Computed values

PtS2 (Fd-3m), (001) surface, 10.0 Å film | r²SCAN | EA 5.32 eV
ZnTeMoO6 (P21212), sheet, 2 layers | LDA | EA 5.17 eV